Compound & Space group & Method & Result \\
\hline
Pd₉CuSn₂ & P4/mmm, #123 & r2SCAN & states at Fermi level with spin-orbit coupling 0.80 per eV per atom \\
Ti₄GeC₂Sb & P6̄m2, #187 & r2SCAN & states at Fermi level with spin-orbit coupling 0.50 per eV per atom \\
LaPdAuSn & P6₃mc, #186 & r2SCAN & states at Fermi level with spin-orbit coupling 0.80 per eV per atom \\
BaPt₆Al₁₂ & R3̄m, #166 & r2SCAN & states at Fermi level with spin-orbit coupling 0.18 per eV per atom \\
Ti₂NiPtAl₂ & P6̄m2, #187 & r2SCAN & states at Fermi level with spin-orbit coupling 0.54 per eV per atom; cohesive energy with spin-orbit coupling 5.10 eV/atom \\
Nb₃Ir₂Se₁₀ & P1̄, #2 & r²SCAN+rVV10 & states at Fermi level with spin-orbit coupling 0.30 per eV per atom \\
La₂Pt₄Ga₃Al & P4̄m2, #115 & r2SCAN & states at Fermi level with spin-orbit coupling 0.72 per eV per atom \\
Y₃SbS & Pnma, #62 & r²SCAN+rVV10 & states at Fermi level with spin-orbit coupling 0.41 per eV per atom \\
ScGeTe₃ & P2₁/m, #11 & r²SCAN+rVV10 & states at Fermi level with spin-orbit coupling 0.51 per eV per atom \\
CuTa₄Se₈ & P6₃/mmc, #194 & r2SCAN & states at Fermi level with spin-orbit coupling 0.38 per eV per atom \\
HfMoSb4 & Cm & r2SCAN & states at Fermi level with spin-orbit coupling 0.08 per eV per atom \\
Zr₃RhIr₂Ga₃ & P6̄2m, #189 & r2SCAN & states at Fermi level with spin-orbit coupling 0.49 per eV per atom \\
LaPd₂Au₃ & P6/mmm, #191 & r2SCAN & states at Fermi level with spin-orbit coupling 0.23 per eV per atom \\
Li₃Pa₃Se₈ & R3̄m, #166 & r²SCAN+rVV10 & states at Fermi level with spin-orbit coupling 0.65 per eV per atom \\
BaSn4Bi2 & C2/m & r²SCAN+rVV10 & states at Fermi level with spin-orbit coupling 0.44 per eV per atom \\
ScHf₂Pt₉ & P4/mmm, #123 & r2SCAN & states at Fermi level with spin-orbit coupling 0.33 per eV per atom; cohesive energy with spin-orbit coupling 6.33 eV/atom \\
Hf₂Ni₅Cu₂ & C2/m, #12 & r2SCAN & states at Fermi level with spin-orbit coupling 0.55 per eV per atom; cohesive energy with spin-orbit coupling 5.10 eV/atom \\
Ti4AuSnN2 & P-6m2 & r2SCAN & states at Fermi level with spin-orbit coupling 0.54 per eV per atom \\
MgTa3Fe8 & P3m1 & r2SCAN & states at Fermi level with spin-orbit coupling 0.69 per eV per atom; cohesive energy with spin-orbit coupling 5.12 eV/atom \\
Sr₅In₄Bi₅ & P4nc, #104 & r²SCAN+rVV10 & states at Fermi level with spin-orbit coupling 0.43 per eV per atom \\
Mg2Ir4In2B & I4/mmm & r2SCAN & states at Fermi level with spin-orbit coupling 0.24 per eV per atom \\
Hf₆IrSn & R3̄, #148 & r2SCAN & states at Fermi level with spin-orbit coupling 0.55 per eV per atom \\
VNi₄Pt₃ & I4/mmm, #139 & r2SCAN & states at Fermi level with spin-orbit coupling 0.80 per eV per atom; cohesive energy with spin-orbit coupling 5.01 eV/atom \\
Ra₃YbNb₂O₉ & P3̄m1, #164 & r2SCAN & states at Fermi level with spin-orbit coupling 0.45 per eV per atom \\
BaSn & Cmcm & r2SCAN & states at Fermi level with spin-orbit coupling 0.25 per eV per atom \\
L12 Pt₃Ga & - & r2SCAN & states at Fermi level with spin-orbit coupling 0.60 per eV per atom \\
Mg₂IrIn₃ & P6₃/mmc, #194 & r2SCAN & states at Fermi level with spin-orbit coupling 0.41 per eV per atom \\
HfZrTi₂P₂ & I4mm, #107 & r2SCAN & states at Fermi level with spin-orbit coupling 0.42 per eV per atom; cohesive energy with spin-orbit coupling 5.85 eV/atom \\
CrUOSe₂ & C2/m, #12 & r2SCAN & states at Fermi level with spin-orbit coupling 0.67 per eV per atom \\
Hf₂In₄Ga & P4/mbm, #127 & r2SCAN & states at Fermi level with spin-orbit coupling 0.40 per eV per atom \\
Ca₃La₂YTe₆ & C2/m, #12 & r²SCAN+rVV10 & states at Fermi level with spin-orbit coupling 0.43 per eV per atom \\
Ni₈GaSb₂ & C2/m, #12 & r2SCAN & states at Fermi level with spin-orbit coupling 0.75 per eV per atom \\